Calculated properties

Q: What does LC-ωPBE-D3(BJ)/SMD//B3LYP-D4 give for In–O bond cleavage in In(OH)2(H2O)-OIn(OH)2(H2O) (a cluster model of In2O3) by H2SO4 in aqueous solution (3 further explicit waters, etchant at 1 mol/L, its parts already together, a path on which the metal first binds the new group) (remark: this method missed its lab check; includes the metal's uptake of water; the metal may hold too few waters; forms with a further bridge, which can be much lower, were left out)?
A: The ΔG of the reactant complex vs. separated reactants (25 °C) is -124.3 kJ mol⁻¹, the free energy of the In–O bond-forming transition state TS1 relative to the isolated reactants at 25 °C is -109.5 kJ mol⁻¹, the Gibbs energy change at 25 °C from the separated reactants to the first intermediate (bond uncleaved, metal bearing a new group other than water) is -152.1 kJ mol⁻¹, the TS2 free energy vs. free reactants (2 H transfers, 25 °C) is -110.9 kJ mol⁻¹, the second-intermediate free energy referenced to the free reactants (bond not yet broken, entering group other than water bonded to the metal, 25 °C) is -112.8 kJ mol⁻¹ and the ΔG(TS3, In–O cleavage) vs. separated reactants at 25 °C is -96.8 kJ mol⁻¹.

Task: estimate the ωB97M-V/C-PCM//B3LYP-D4 result for the aqueous cleavage of the Si-Si bond of Si(OH)2-Si on an edge of a ten-atom cage cut from silicon and capped with H, as on a (100) face (a cluster model of silicon) by HF (3 further explicit waters, etchant at 1 mol/L, associative path) (remark: this method missed its lab check).
Answer: ΔG of the reactant complex vs. separated reactants (25 °C) 16.9 kJ mol⁻¹, Gibbs free energy of the first transition state (Si-F bond formation and 2 H transfers) relative to the separated reactants at 25 °C 69.7 kJ mol⁻¹, G_rel of the 1st intermediate (adduct, T = 25 °C, referenced to separated reactants) 64.1 kJ mol⁻¹, ΔG of the second intermediate vs. separated reactants (bond broken, new group bound to the center, 25 °C) 53.1 kJ mol⁻¹, free energy of the third transition state (2 hydrogen transfers) relative to the isolated reactants at 25 °C 55.9 kJ mol⁻¹ and ΔG(separated reactants → product complex) at 25 °C -88.3 kJ mol⁻¹

Task: estimate the PBE0-D3(BJ)/SMD//B3LYP-D4 result for the oxidative attack of H2SO5 on the Si–Si bond of Si(SiH3)F2–SiH3 (a cluster representing silicon) in water (3 further explicit waters, etchant at 1 mol/L, its parts already together, multistep oxidation) (remark: this method missed its lab check; a structure keeps a stray imaginary mode).
Answer: ΔG of the reactant complex vs. separated reactants (25 °C) 23.9 kJ mol⁻¹

Task: estimate the LC-ωPBE-D3(BJ)/SMD//B3LYP-D4 result for the aqueous cleavage of the Ge-S bond of Ge(OH)3-SGeH3 (a cluster model of sulfur-passivated germanium) by HF2⁻ (3 further explicit waters, etchant at 1 mol/L, associative path) (remark: this method missed its lab check).
Answer: ΔG of the reactant complex vs. separated reactants (25 °C) 11.6 kJ mol⁻¹, free energy of the Ge–F bond-forming transition state TS1 relative to the isolated reactants at 25 °C 42.9 kJ mol⁻¹, ΔG(INT) vs. separated reactants (adduct, 25 °C) 26.5 kJ mol⁻¹, ΔG of TS2 vs. separated reactants (Ge–S cleavage, 25 °C) 69.9 kJ mol⁻¹ and ΔG(separated reactants → product complex) at 25 °C 15.7 kJ mol⁻¹

Task: estimate the r²SCAN-D4/SMD//B3LYP-D4 result for cleavage of the Si–O bond in Si(CH3)2F-OSiH3, a molecular model of low-k organosilicate glass, by aqueous HF (3 further explicit waters, etchant at 1 mol/L, associative path) (remark: this method missed its lab check).
Answer: ΔG of the reactant complex vs. separated reactants (25 °C) 28.3 kJ mol⁻¹, Gibbs free energy of the first transition state (Si-F bond formation and 2 H transfers) relative to the separated reactants at 25 °C 59.4 kJ mol⁻¹, ΔG(INT) vs. separated reactants (adduct, 25 °C) 62.9 kJ mol⁻¹, Gibbs free energy of TS2 (Si–O bond cleavage with H transfer) relative to the separated reactants at 25 °C 64.7 kJ mol⁻¹ and ΔG(separated reactants → product complex) at 25 °C 20.6 kJ mol⁻¹

Task: estimate the ωB97M-V/C-PCM//B3LYP-D4 result for the aqueous oxidation of the Si-H bond of Si(OSiH3)3-H (a cluster model of silicon's native oxide) by H2O2 with HCl (3 further explicit waters, etchant at 1 mol/L, its parts already together, multistep oxidation) (remark: this method missed its lab check).
Answer: ΔG of the reactant complex vs. separated reactants (25 °C) 36.0 kJ mol⁻¹, ΔG(INT) vs. separated reactants (adduct, 25 °C) 91.0 kJ mol⁻¹, Gibbs free energy of TS2 (H–O bond formation, Si–H and O–O bond cleavage) relative to the separated reactants at 25 °C 128.6 kJ mol⁻¹ and ΔG(separated reactants → product complex) at 25 °C -433.9 kJ mol⁻¹

Q: What does r²SCAN-D4/SMD//B3LYP-D4 give for the aqueous cleavage of the Si-Ge bond of Si(GeH3)(OH)2-GeH3 (a cluster model of SiGe) by water (helped by HF) (3 further explicit waters, etchant at 1 mol/L, direct path with no adduct) (remark: this method missed its lab check)?
A: The ΔG of the reactant complex vs. separated reactants (25 °C) is 14.0 kJ mol⁻¹, the Gibbs free energy ΔG of transition state 1 (where Si–O forms, Si–Ge breaks and H is transferred) relative to the reactants at infinite separation at 25 °C is 73.0 kJ mol⁻¹, the Gibbs free energy of the intermediate (bond cleaved, new group on the central atom) relative to the separated reactants at 25 °C is 59.2 kJ mol⁻¹ and the ΔG(separated reactants → product complex) at 25 °C is -71.0 kJ mol⁻¹.

Task: estimate the ωB97M-V/SMD//B3LYP-D4 result for the aqueous cleavage of the Si-N bond of Si(OH)2-NH in the ring Si(OH)2NH(SiH2NH)3 (a cluster model of silicon nitride) by water (3 further explicit waters, in pure water, associative path) (remark: this method missed its lab check).
Answer: ΔG of the reactant complex vs. separated reactants (25 °C) 11.6 kJ mol⁻¹, free energy of the Si–O bond-forming transition state TS1 relative to the isolated reactants at 25 °C 61.3 kJ mol⁻¹, G_rel of the 1st intermediate (adduct, T = 25 °C, referenced to separated reactants) 58.5 kJ mol⁻¹, TS2 free energy vs. free reactants (3 H transfers, 25 °C) 87.3 kJ mol⁻¹, Gibbs free energy of the second intermediate (adduct) relative to the separated reactants at 25 °C 39.6 kJ mol⁻¹ and ΔG(TS3, Si–N cleavage) vs. separated reactants at 25 °C 40.4 kJ mol⁻¹

Q: What does LC-ωPBE-D3(BJ)/SMD//B3LYP-D4 give for the aqueous cleavage of the Si-H bond of Si(OSiH3)2(SiH3)-H (a cluster model of silicon's native oxide) by F⁻ (3 further explicit waters, etchant at 1 mol/L, associative path) (remark: this method missed its lab check)?
A: The ΔG of the reactant complex vs. separated reactants (25 °C) is 29.5 kJ mol⁻¹, the ΔG(INT) vs. separated reactants (adduct, 25 °C) is 30.2 kJ mol⁻¹, the relative Gibbs energy of TS2 (Si-H cleavage and H transfer, 25 °C, separated reactants = 0) is 77.0 kJ mol⁻¹ and the ΔG(separated reactants → product complex) at 25 °C is -51.2 kJ mol⁻¹.

Task: estimate the ωB97M-V/SMD//B3LYP-D4 result for the aqueous oxidation of the Si-Si bond of Si(SiH3)2F-SiH3 (a cluster model of silicon) by H2O2 (3 further explicit waters, etchant at 1 mol/L, multistep oxidation) (remark: this method missed its lab check).
Answer: ΔG of the reactant complex vs. separated reactants (25 °C) 25.5 kJ mol⁻¹, ΔG(INT) vs. separated reactants (adduct, 25 °C) 47.6 kJ mol⁻¹, TS2 free energy relative to the sum of the isolated reactants (Si-O forms as Si-Si and O-O break with H transfer, T = 25 °C) 73.3 kJ mol⁻¹ and ΔG(separated reactants → product complex) at 25 °C -498.3 kJ mol⁻¹

Q: What does ωB97M-V/SMD//B3LYP-D4 give for the aqueous cleavage of the Ge-Ge bond of GeHF2-GeH3 (a cluster model of germanium) by HF2⁻ (3 further explicit waters, etchant at 1 mol/L, associative path) (remark: this method missed its lab check)?
A: The ΔG of the reactant complex vs. separated reactants (25 °C) is 19.8 kJ mol⁻¹, the G_rel of the 1st intermediate (adduct, T = 25 °C, referenced to separated reactants) is 11.3 kJ mol⁻¹, the Gibbs free energy of the second intermediate (adduct) relative to the separated reactants at 25 °C is 60.6 kJ mol⁻¹, the Gibbs energy of the third transition state relative to the separated reactants (Ge-Ge breaks, 25 °C) is 133.7 kJ/mol, the Gibbs energy at 25 °C of the third reaction intermediate (bond broken, new group bonded to the center) minus that of the separated reactants is 107.6 kJ mol⁻¹ and the fourth transition-state free energy with respect to infinitely separated reactants (2 hydrogen transfers, 25 °C) is 114.9 kJ mol⁻¹.

Q: What does PBE0-D3(BJ)/SMD//B3LYP-D4 give for the aqueous oxidation of the Si-Si bond of Si(SiH3)(PH2)(OH)-SiH3 (a cluster model of silicon with phosphorus) by HO2⁻ (3 further explicit waters, etchant at 1 mol/L, multistep oxidation) (remark: this method missed its lab check)?
A: The ΔG of the reactant complex vs. separated reactants (25 °C) is -20.9 kJ mol⁻¹, the free energy of the Si–O bond-forming transition state TS1 relative to the isolated reactants at 25 °C is 22.9 kJ mol⁻¹, the ΔG(INT) vs. separated reactants (adduct, 25 °C) is 1.9 kJ mol⁻¹, the TS2 free energy relative to the sum of the isolated reactants (Si-O forms as Si-Si and O-O break with H transfer, T = 25 °C) is 15.1 kJ mol⁻¹ and the ΔG(separated reactants → product complex) at 25 °C is -518.2 kJ mol⁻¹.

Q: What does ωB97M-V/C-PCM//B3LYP-D4 give for the aqueous cleavage of the Si-C bond of Si(CH3)3-CH3 (a cluster model of a low-k organosilicate) by water (3 further explicit waters, in pure water, dissociative path) (remark: this method missed its lab check)?
A: The ΔG of the reactant complex vs. separated reactants (25 °C) is 30.2 kJ mol⁻¹, the Gibbs energy of the first transition state relative to the separated reactants (Si-C breaks and H transfer, 25 °C) is 231.4 kJ/mol, the ΔG of INT relative to isolated reactants at 25 °C (bond broken, vacated site empty) is 231.4 kJ mol⁻¹ and the ΔG(separated reactants → product complex) at 25 °C is -72.3 kJ mol⁻¹.

Task: estimate the ωB97M-V/C-PCM//B3LYP-D4 result for the aqueous B(OH)2-NHSiH3 + OH⁻ reaction (B–N cleavage, SiBN cluster model) (3 further explicit waters, etchant at 1 mol/L, associative path) (remark: this method missed its lab check).
Answer: ΔG of the reactant complex vs. separated reactants (25 °C) -3.3 kJ mol⁻¹, free energy of TS1 (B–O formation with H transfer) relative to the isolated reactants at 25 °C 56.1 kJ mol⁻¹, G_rel of the 1st intermediate (adduct, T = 25 °C, referenced to separated reactants) 12.8 kJ mol⁻¹, free energy of the hydrogen-transfer transition state TS2 with respect to the isolated reactants at 25 °C 35.9 kJ mol⁻¹, Gibbs free energy of the second intermediate (adduct) relative to the separated reactants at 25 °C 36.1 kJ mol⁻¹ and ΔG(TS3, B–N cleavage) vs. separated reactants at 25 °C 32.3 kJ mol⁻¹

Task: estimate the r²SCAN-D4/SMD//B3LYP-D4 result for the aqueous cleavage of the Si-Si bond of Si(OSiH3)3-SiH3 (a cluster model of silicon under its native oxide) by F⁻ (3 further explicit waters, etchant at 1 mol/L, associative path) (remark: this method missed its lab check).
Answer: ΔG of the reactant complex vs. separated reactants (25 °C) 42.4 kJ mol⁻¹, G_rel of the 1st intermediate (adduct, T = 25 °C, referenced to separated reactants) 27.3 kJ mol⁻¹, Gibbs free energy of TS2 (Si–Si bond cleavage) relative to the separated reactants at 25 °C 68.0 kJ mol⁻¹, ΔG of the second intermediate vs. separated reactants (bond broken, new group bound to the center, 25 °C) 45.3 kJ mol⁻¹, Gibbs free energy of TS3 (H transfer) relative to the separated reactants at 25 °C 52.9 kJ mol⁻¹ and ΔG(separated reactants → product complex) at 25 °C -80.9 kJ mol⁻¹

Q: What does ωB97M-V/SMD//B3LYP-D4 give for the hydrolytic cleavage of Si–H by liquid water in the Si(GeH3)(SiH3)(OH)–H cluster representing SiGe (3 further explicit waters, in pure water, direct path with no adduct) (remark: this method missed its lab check)?
A: The ΔG of the reactant complex vs. separated reactants (25 °C) is 14.1 kJ mol⁻¹, the relative Gibbs free energy of the TS for Si–O formation, Si–H cleavage and 3 H transfers at 25 °C (separated reactants = 0) is 108.3 kJ mol⁻¹ and the ΔG(separated reactants → product complex) at 25 °C is -62.8 kJ mol⁻¹.

Q: What does PBE0-D3(BJ)/SMD//B3LYP-D4 give for the aqueous reaction of the HF2⁻ ion with Hf(OH)3-NHHf(OH)3 (a model cluster for the oxidised surface of hafnium nitride) that breaks the Hf–N bond (3 further explicit waters, etchant at 1 mol/L, a path on which the metal first binds the new group) (remark: this method missed its lab check; includes the metal's uptake of water; the metal may hold too few waters; forms with a further bridge, which can be much lower, were left out)?
A: The ΔG of the reactant complex vs. separated reactants (25 °C) is -130.6 kJ mol⁻¹, the free energy of the Hf–F bond-forming transition state TS1 relative to the isolated reactants at 25 °C is -109.3 kJ mol⁻¹, the ΔG of the intermediate vs. separated reactants (bond intact, new ligand other than H2O on the metal, 25 °C) is -169.9 kJ mol⁻¹, the ΔG of TS2 vs. separated reactants (Hf–N cleavage, 25 °C) is -122.3 kJ mol⁻¹ and the ΔG(separated reactants → product complex) at 25 °C is -234.0 kJ mol⁻¹.

Task: estimate the PBE0-D3(BJ)/SMD//B3LYP-D4 result for the aqueous cleavage of the Si-Cl bond of Si(OSiH3)2(OH)-Cl (a cluster model of SiO2 with leftover Cl) by water (helped by HF) (3 further explicit waters, etchant at 1 mol/L, associative path) (remark: this method missed its lab check).
Answer: ΔG of the reactant complex vs. separated reactants (25 °C) 21.7 kJ mol⁻¹, free energy of TS1 (Si–O formation with H transfer) relative to the isolated reactants at 25 °C 51.6 kJ mol⁻¹, ΔG(INT) vs. separated reactants (adduct, 25 °C) 39.2 kJ mol⁻¹, Gibbs free energy of TS2 (Si–Cl bond cleavage with H transfer) relative to the separated reactants at 25 °C 46.3 kJ mol⁻¹ and ΔG(separated reactants → product complex) at 25 °C -18.7 kJ mol⁻¹

Task: estimate the ωB97M-V/SMD//B3LYP-D4 result for In–As bond oxidation in In(OH)2(H2O)-AsH2 (InAs cluster model) by aqueous Br2 (3 further explicit waters, etchant at 1 mol/L, multistep oxidation) (remark: this method missed its lab check; includes the metal's uptake of water; the metal may hold too few waters).
Answer: ΔG of the reactant complex vs. separated reactants (25 °C) 12.4 kJ mol⁻¹, Gibbs energy of the intermediate relative to the separated reactants (with the bond whole and no new group other than water on the metal after the oxidant has split, 25 °C) -161.4 kJ/mol and ΔG(separated reactants → product complex) at 25 °C -250.9 kJ mol⁻¹

Q: What does LC-ωPBE-D3(BJ)/SMD//B3LYP-D4 give for the wet-etch step in which liquid water breaks the SiH(OH)-Si bond on a Si(100)-like edge of the H-capped Si10 cage (3 further explicit waters, in pure water, direct path with no adduct) (remark: this method missed its lab check)?
A: The ΔG of the reactant complex vs. separated reactants (25 °C) is 10.9 kJ mol⁻¹, the Gibbs energy of the first transition state relative to the separated reactants (Si-O forms, Si-Si breaks and 2 H transfers, 25 °C) is 91.5 kJ/mol, the Gibbs free energy of the intermediate (bond cleaved, new group on the central atom) relative to the separated reactants at 25 °C is 90.1 kJ mol⁻¹, the TS2 free energy vs. free reactants (2 H transfers, 25 °C) is 92.1 kJ mol⁻¹ and the ΔG(separated reactants → product complex) at 25 °C is -51.5 kJ mol⁻¹.

Q: What does LC-ωPBE-D3(BJ)/SMD//B3LYP-D4 give for the oxidative attack of aqueous HO2⁻ on the Si–Ge bond of the SiH2F–GeH3 cluster model of SiGe (3 further explicit waters, etchant at 1 mol/L, multistep oxidation) (remark: this method missed its lab check)?
A: The ΔG of the reactant complex vs. separated reactants (25 °C) is 22.7 kJ mol⁻¹, the ΔG(INT) vs. separated reactants (adduct, 25 °C) is -33.7 kJ mol⁻¹, the Gibbs free energy of TS2 (Ge–O bond formation, Si–Ge and O–O bond cleavage) relative to the separated reactants at 25 °C is 21.4 kJ mol⁻¹ and the ΔG(separated reactants → product complex) at 25 °C is -468.1 kJ mol⁻¹.

Q: What does r²SCAN-D4/SMD//B3LYP-D4 give for Ga-O cleavage by HCl(aq) in a model of Ga silicate (cluster: [Ga(OH)3-OSi(OH)3]⁻) (3 further explicit waters, etchant at 1 mol/L, its parts already together, a path on which the metal first binds the new group) (remark: this method missed its lab check; includes the metal's uptake of water; the metal may hold too few waters; forms with a further bridge, which can be much lower, were left out)?
A: The ΔG of the reactant complex vs. separated reactants (25 °C) is -36.6 kJ mol⁻¹, the ΔG of the intermediate vs. separated reactants (bond intact, new ligand other than H2O on the metal, 25 °C) is -48.0 kJ mol⁻¹, the Gibbs free energy of TS2 (Ga–O bond cleavage with H transfer) relative to the separated reactants at 25 °C is -13.6 kJ mol⁻¹ and the ΔG(separated reactants → product complex) at 25 °C is -37.1 kJ mol⁻¹.

Q: What does DLPNO-CCSD(T)/CBS//B3LYP-D4 plus ωB97M-V/SMD solvation give for F⁻-induced Ti–N scission under aqueous conditions in the TiF3-NH2 cluster model of an oxidized titanium nitride surface (3 further explicit waters, etchant at 1 mol/L, a path on which the metal first binds the new group) (remark: this method missed its lab check; includes the metal's uptake of water; the metal may hold too few waters)?
A: The ΔG of the reactant complex vs. separated reactants (25 °C) is -109.2 kJ mol⁻¹, the free energy of the Ti–F bond-forming transition state TS1 relative to the isolated reactants at 25 °C is -60.7 kJ mol⁻¹, the ΔG of the intermediate vs. separated reactants (bond intact, new ligand other than H2O on the metal, 25 °C) is -133.5 kJ mol⁻¹, the ΔG of TS2 vs. separated reactants (Ti–N cleavage, 25 °C) is -90.6 kJ mol⁻¹ and the ΔG(separated reactants → product complex) at 25 °C is -139.6 kJ mol⁻¹.

Task: estimate the r²SCAN-D4/SMD//B3LYP-D4 result for the aqueous cleavage of the In-N bond of In(OH)2(H2O)-NH2 (a cluster model of InN) by water (3 further explicit waters, in pure water, hydrolysis) (remark: this method missed its lab check; includes the metal's uptake of water; the metal may hold too few waters).
Answer: ΔG of the reactant complex vs. separated reactants (25 °C) -13.2 kJ mol⁻¹, ΔGTS relative to the free reactants for In–N bond scission at 25 °C 27.9 kJ mol⁻¹ and ΔG(separated reactants → product complex) at 25 °C 4.2 kJ mol⁻¹